Simulation summary

Compound	Symmetry	Case	Theory	Remark	Result
clean (001) face of HfO<sub>2</sub> in the monoclinic phase	-	O atom (bonded to C, and to Hf of the surface) of intact adsorbed CO, at a coverage of 0.95/nm²	HSE06 ΔSCF on r²SCAN+rVV10 geometries	not checked against measurements; the surface is metastable, as it has a lower form; a bond of the surface opens	ΔBE(O 1s) vs. O bonded to C in CO(g) -4.61 eV
a-ZrO<sub>2</sub>/a-Al<sub>2</sub>O<sub>3</sub> stack	-	O atom (bonded to 3 Zr at 2.04 to 2.21 Å; 2.0 Å from the defect's centre; 1.0 Å into the amorphous ZrO2 from the interface) at an O vacancy (charge +1; spin moment 1 μB; 1.8 Å into the amorphous ZrO2 from the interface) in a stack	HSE06 ΔSCF	atoms' shifts narrowly missed their lab check; one small model of the interface; the mean of any spin-split line	defect-induced shift in the O 1s binding energy of the same atom 0.53 eV
non-crystalline In–Ga–Zn oxide with [In]:[Ga]:[Zn] = 1:2:1	-	O atom (neighbours Ga at 1.86 Å (which has 4 O), Zn at 2.08 Å (4 O), In at 2.15 Å (6 O), In at 2.42 Å (6 O); 2.62 Å from the defect) at an O vacancy holding one H (charge +1; as H on metal; the missing O was bonded to 1 In and 2 Ga; nearest metals Ga at 1.8 Å, In at 2.3 Å, Zn at 2.8 Å, Zn at 2.8 Å and Zn at 3.1 Å)	LAK ΔSCF on r²SCAN geometries	not checked against measurements; a learned potential made the glass; without the cell's charged background, about 0.2 eV higher per unit of positive charge	O 1s core-level binding energy shift relative to the O average in the defect-free film -0.03 eV
amorphous In-Ga-O with In:Ga = 1:5	-	O atom (neighbours Ga at 1.90 Å (which has 4 O), Ga at 1.90 Å (3 O), Ga at 1.97 Å (5 O); 2.42 Å from the defect) at an O vacancy holding one H (charge -1; as H on metal; the missing O was bonded to 3 Ga; nearest metals Ga at 1.7 Å, Ga at 1.8 Å, Ga at 2.2 Å, In at 3.2 Å and Ga at 3.4 Å)	LAK ΔSCF on r²SCAN geometries	not checked against measurements; a learned potential made the glass; metals trap two of the electrons, and in HSE06 such forms are almost never as stable as charge +1; without the cell's charged background, about 0.2 eV higher per unit of positive charge	O 1s core-level binding energy shift relative to the O average in the defect-free film 0.46 eV
amorphous In-Zn oxide (In:Zn = 2:1)	-	O atom (neighbours Zn at 1.88 Å (which has 4 O), Zn at 2.01 Å (5 O), In at 2.12 Å (6 O); 2.95 Å from the defect) at an O vacancy (charge +2; the missing O was bonded to 2 In and 1 Zn; nearest metals In at 2.1 Å, Zn at 2.4 Å, In at 3.0 Å, Zn at 3.0 Å and In at 3.2 Å)	LAK ΔSCF on r²SCAN geometries	not checked against measurements; a learned potential made the glass; includes a lasting rearrangement of the glass; without the cell's charged background, about 0.2 eV higher per unit of positive charge	O 1s core-level binding energy shift relative to the O average in the defect-free film -0.97 eV
hydroxylated hexagonal La2O3(0001), with 10.0 OH per nm²	-	O atom (in C3H7AlO; bonded to C and Al) of the adsorbed product of the step O-H* + O-AlMe(OiPr)* → (O)2Al(OiPr)* + CH4 (earlier: AlMe2(OiPr) monomer binds at O-H and loses Me as CH4), coverage 0.83 per nm²	PBEsol ΔSCF on r²SCAN+rVV10 geometries	not checked against measurements; one of several forms of this termination; the surface is metastable, as it has a lower form; the product may have lower forms; a little less sure, as it converged slowly	O 1s binding energy shift relative to O bonded to C and Al in gas-phase AlMe2(OiPr) -1.87 eV
amorphous HfO2 on monolayer WS2	-	O atom (bonded to 2 Hf at 1.92 to 1.96 Å with an angle of 137°; 4.7 Å from the defect's centre; 6.6 Å into the amorphous HfO2 from the other interface) at an O vacancy (charge 0; 5.2 Å into the amorphous HfO2 from the interface) in a stack	r²SCAN ΔSCF on HSE06+D3(BJ) geometries	atoms' shifts narrowly missed their lab check; one small model of the interface	defect-induced shift in the O 1s binding energy of the same atom -0.01 eV
amorphous Ga-Zn-O with Ga:Zn = 1:1	-	O atom (neighbours Ga at 1.86 Å (which has 5 O), Ga at 1.88 Å (5 O), Zn at 1.94 Å (4 O), Zn at 2.45 Å (4 O); 2.51 Å from the defect) at interstitial H (charge -1; as H on metal; nearest metals Zn at 1.7 Å, Ga at 1.8 Å, Zn at 3.1 Å, Zn at 3.2 Å and Ga at 3.2 Å)	LAK ΔSCF on r²SCAN geometries	not checked against measurements; a learned potential made the glass; usually not the lowest form at this charge; without the cell's charged background, about 0.2 eV higher per unit of positive charge	O 1s core-level binding energy shift relative to the O average in the defect-free film -0.85 eV
a-Al<sub>2</sub>O<sub>3</sub>/a-InGa<sub>3</sub>Zn<sub>2</sub>O<sub>8</sub> stack	-	O atom (bonded to 1 Al at 1.77 Å, 1 Ga at 1.88 Å and 1 Zn at 1.99 Å; bonded to the added Al; 1.5 Å into the amorphous InGa3Zn2O8 from the interface) at Al on Ga's site (charge 0; 2.1 Å into the amorphous InGa3Zn2O8 from the interface) in a stack	r²SCAN ΔSCF on HSE06 geometries	atoms' shifts narrowly missed their lab check; one small model of the interface	defect-induced shift in the O 1s binding energy of the same atom 0.02 eV
non-crystalline In–Ga–Zn oxide with [In]:[Ga]:[Zn] = 1:1:2	-	hydroxyl's O at interstitial H (charge +1)	LAK ΔSCF on r²SCAN geometries	a learned potential made the glass; without the cell's charged background, about 0.2 eV higher per unit of positive charge; some sites include a lasting rearrangement of the glass	average O 1s binding energy shift of the 3 O atoms coordinated by 1 In, 1 Ga and 1 Zn, with respect to the O average in the defect-free film 2.01 eV; average O 1s binding energy of the 9 sites bonded to 1 In and 2 Zn minus the average for O in the defect-free film 1.63 eV; mean O 1s binding energy of the 3 sites bound to 3 Zn minus that of all O atoms in the defect-free film 1.57 eV
a-Al<sub>2</sub>O<sub>3</sub>/a-InGaZn<sub>4</sub>O<sub>7</sub> stack	-	O atom (bonded to 1 H at 0.97 Å, 1 Ga at 1.88 Å, 1 Zn at 1.96 Å and 1 In at 2.30 Å; bonded to the added H; 4.2 Å into the amorphous InGaZn4O7 from the interface) at C on O's site with added H (charge +7; 2.8 Å into the amorphous InGaZn4O7 from the interface) in a stack	r²SCAN ΔSCF on HSE06 geometries	atoms' shifts narrowly missed their lab check; one small model of the interface; includes a wider rearrangement of the stack; an unsure alignment; atoms move off their sites	defect-induced shift in the O 1s binding energy of the same atom 3.19 eV
amorphous Ga-Zn-O with Ga:Zn = 1:2	-	O atom (neighbours Ga at 1.82 Å (which has 4 O), Zn at 1.92 Å (4 O), Zn at 1.94 Å (4 O)), sample 3, generated by quenching, no defect introduced	HSE06 ΔSCF on r²SCAN geometries	not checked against measurements; a learned potential made the glass	O 1s core-level binding energy shift relative to the O average in the defect-free film -0.71 eV
amorphous In-Ga-Zn oxide (In:Ga:Zn = 3:1:2)	-	O atom (neighbours Ga at 1.92 Å (which has 5 O), Zn at 2.07 Å (4 O), In at 2.12 Å (4 O), Zn at 2.25 Å (5 O); 3.31 Å from the defect) at an O vacancy (charge 0; the missing O was bonded to 3 In; nearest metals In at 1.9 Å, In at 1.9 Å, In at 2.3 Å, Zn at 3.5 Å and Zn at 3.5 Å)	r²SCAN ΔSCF	not checked against measurements; a learned potential made the glass	O 1s core-level binding energy shift relative to the O average in the defect-free film 0.41 eV
clean Si<sub>0.5</sub>Ge<sub>0.5</sub>(100)-p(2×2) with buckled dimers	-	O atom (in CO; bonded to C) of reacted Mo(CO)6 (split into C5MoO5 (on Ge and Si) and CO (on Si)), at a coverage of 0.82/nm²	r²SCAN ΔSCF on r²SCAN+rVV10 geometries	not checked against measurements; one random arrangement of the alloy; other products may be lower; less sure, as electrons probably drifted into a level that the hole pulls down	ΔE<sub>B</sub>(O 1s) vs. O bonded to C in gas-phase molybdenum hexacarbonyl -1.47 eV; final-state (screening) part of the O 1s shift (relative to O bonded to C in gaseous hexacarbonylmolybdenum) -2.51 eV
Si(110) slab with every first-layer Si singly terminated by H	-	O atom (bonded to Ru, and to Si of the surface; one of 2 alike) of intact adsorbed RuO4, at a coverage of 0.80/nm²	PBEsol ΔSCF on r²SCAN+rVV10 geometries	not checked against measurements; at best metastable, as a reacted form is lower; a bond of the surface opens; less sure, as electrons probably drifted into a level that the hole pulls down	ΔBE(O 1s) vs. O bonded to Ru in RuO<sub>4</sub>(g) -3.51 eV
Cu2O	Pn-3m	Na on Cu's site next to interstitial H, charge +1, atom: O with 1 H at 0.98 Å, 3 Cu at 1.90 to 1.96 Å and 1 Na at 2.32 Å, 1.0 Å from the defect	HSE06 ΔSCF on r²SCAN geometries	such values missed their lab check	ΔBE(O 1s) vs. defect-free bulk 2.58 eV